Calculated properties

Task: estimate the DFT-LDA result for vacancy-compensated Eu-doped Pca2₁ HfO<sub>2</sub>, Eu on 6.25% of cation sites and vacancies on 1.56% of O sites (zero stress, one Hf<sub>30</sub>Eu<sub>2</sub>O<sub>63</sub> special quasirandom structure (SQS)).
Answer: mean strain-clamped static permittivity, electronic plus ionic 21.5, clamped static relative permittivity along a (long axis) 19.1, low-frequency dielectric constant along [010], clamped cell 23.2 and static dielectric constant along the polar c axis at fixed strain 22.1

Task: estimate the r2SCAN meta-GGA result for polar orthorhombic (Pca21) HfO2 with Sm on 12.5% of the cation sites and compensating vacancies on 3.12% of the O sites (stress-free, one quasi-random Hf28Sm4O62 cell).
Answer: mean strain-clamped static permittivity, electronic plus ionic 22.7, clamped static relative permittivity along a (long axis) 19.9, low-frequency dielectric constant along [010], clamped cell 23.4 and static dielectric constant along the polar c axis at fixed strain 24.7

Q: What does DFT (PBEsol) give for Sn-doped t-ZrO<sub>2</sub> (P42/nmc, 18.8% Sn on cation sites) (zero stress, one Zr<sub>26</sub>Sn<sub>6</sub>O<sub>64</sub> special quasirandom structure (SQS)) (remark: the same calculation in r2SCAN+rVV10 missed its lab check)?
A: The mean strain-clamped static permittivity, electronic plus ionic is 66.1, the smallest principal value of ε<sub>r</sub>^S (static) is 20.4, the middle principal static relative permittivity at fixed strain is 83.4 and the maximum principal value of the clamped static dielectric tensor (constant strain) is 94.4.

Q: What does HSE06 hybrid DFT give for nitrogen-doped polar orthorhombic Hf<sub>0.5</sub>Zr<sub>0.5</sub>O<sub>2</sub> (space group Pca2_1), N on 6.25% of anion sites, compensating V_O on 3.12% of O sites (zero stress, one Hf<sub>16</sub>Zr<sub>16</sub>O<sub>58</sub>N<sub>4</sub> special quasirandom structure (SQS))?
A: The mean strain-clamped static permittivity, electronic plus ionic is 26.8, the clamped static relative permittivity along a (long axis) is 21.0, the low-frequency dielectric constant along [010], clamped cell is 26.6 and the static dielectric constant along the polar c axis at fixed strain is 32.9.

Q: What does r2SCAN+rVV10 with PBEsol's Born charges and ε∞ give for perovskite SrTiO<sub>3</sub>:Y,Ta (1 Y_Ti + 1 Ta_Ti per 4 f.u.) (most stable configuration found, fully relaxed, P1 symmetry, pseudocubic a ≤ b ≤ c, clamped single-domain values at 0 K) (remark: this method missed its lab check; the cell is polar, so this may be a frozen ferroelectric's response; omits the quantum motion that keeps real SrTiO3 non-polar)?
A: The directionally averaged static relative permittivity ε<sub>r</sub> is 50.4, the static relative permittivity along the a axis is 85.6, the static relative permittivity along the b axis is 32.1 and the static dielectric constant along c is 33.5.

Q: What does HSE06 hybrid DFT give for polar orthorhombic (Pca21) HfO2 with Al on 6.25% of the cation sites and V on 6.25% of the cation sites (stress-free, one quasi-random Hf28Al2V2O64 cell) (remark: the polar phase is strongly distorted)?
A: The mean strain-clamped static permittivity, electronic plus ionic is 31.6, the clamped static relative permittivity along a (long axis) is 19.9, the low-frequency dielectric constant along [010], clamped cell is 34.7 and the static dielectric constant along the polar c axis at fixed strain is 40.2.

Task: estimate the DFT (PBEsol) result for 12.5 cat.% Y + 6.25 cat.% Si co-doped tetragonal HfO<sub>2</sub> (P42/nmc) with compensating O vacancies on 3.12% of O sites (zero stress, one Hf<sub>26</sub>Y<sub>4</sub>Si<sub>2</sub>O<sub>62</sub> special quasirandom structure (SQS)) (remark: the same calculation in r2SCAN+rVV10 missed its lab check; the tetragonal cell is distorted, and is tetragonal only on average; the cell is held, and may deform if free).
Answer: mean strain-clamped static permittivity, electronic plus ionic 29.8, smallest principal value of ε<sub>r</sub>^S (static) 23.5, middle principal static relative permittivity at fixed strain 28.6 and maximum principal value of the clamped static dielectric tensor (constant strain) 37.2

Q: What does DFT (PBEsol) give for vacancy-compensated Mg-doped Pca2₁ HfO<sub>2</sub>, Mg on 3.12% of cation sites and vacancies on 1.56% of O sites ((001) film, -3% biaxial strain, one Hf<sub>31</sub>MgO<sub>63</sub> SQS) (remark: not checked against measurements)?
A: The mean strain-clamped static permittivity, electronic plus ionic is 20.3, the out-of-plane static dielectric constant at fixed strain is 22.0, the ⟨ε<sub>∞</sub>⟩ is 5.09, the clamped static relative permittivity along a (long axis) is 17.8, the low-frequency dielectric constant along [010], clamped cell is 21.0 and the static dielectric constant along the polar c axis at fixed strain is 22.0.

Task: estimate the DFT-LDA result for a rutile-type TiO<sub>2</sub>–GeO<sub>2</sub> superlattice with (001) interfaces (1 and 3 cation planes in turn, stress-free, space group Cmmm, the ideal rutile cell's axes a ≤ b, single domain at 0 K and fixed strain) (remark: the same calculation in r2SCAN+rVV10 missed its lab check; undoped rutile TiO2 comes out much too soft).
Answer: directionally averaged static relative permittivity ε<sub>r</sub> 23.1, static ε<sub>r</sub> normal to the layers 18.4, static relative permittivity along the a axis 25.4, static relative permittivity along the b axis 25.4 and static dielectric constant along c 18.4

Q: What does DFT-LDA give for tetragonal ZrO<sub>2</sub>:La,Nb (P42/nmc, 3.12% La and 3.12% Nb relative to all cations) (zero stress, one Zr<sub>30</sub>LaNbO<sub>64</sub> special quasirandom structure (SQS)) (remark: the same calculation in r2SCAN+rVV10 missed its lab check)?
A: The mean strain-clamped static permittivity, electronic plus ionic is 40.9, the smallest principal value of ε<sub>r</sub>^S (static) is 21.7, the middle principal static relative permittivity at fixed strain is 46.4 and the maximum principal value of the clamped static dielectric tensor (constant strain) is 54.5.

Q: What does DFT-LDA give for (Sr, F) co-doped anatase TiO<sub>2</sub> (1 Sr_Ti + 2 F_O in 8 f.u.) (energetically most favorable arrangement found, stress-free cell (P-42m), referred to ideal anatase axes with a ≤ b, mechanically clamped single-domain response at 0 K) (remark: the same calculation in r2SCAN+rVV10 missed its lab check)?
A: The directionally averaged static relative permittivity ε<sub>r</sub> is 33.5, the static relative permittivity along the a axis is 39.8, the static relative permittivity along the b axis is 39.8 and the static dielectric constant along c is 20.9.

Q: What does r2SCAN+rVV10 with PBEsol's Born charges and ε∞ give for anatase TiO2 with 1 Sn for Ti in 8 formula units ((001) film at +2% biaxial strain, space group P2, the ideal anatase cell's axes a ≤ b, single domain at 0 K and fixed strain) (remark: this method missed its lab check; functionals disagree on whether it's polar)?
A: The directionally averaged static relative permittivity ε<sub>r</sub> is 85.8, the out-of-plane static κ is 26.5, the static relative permittivity along the a axis is 116, the static relative permittivity along the b axis is 116 and the static dielectric constant along c is 26.5.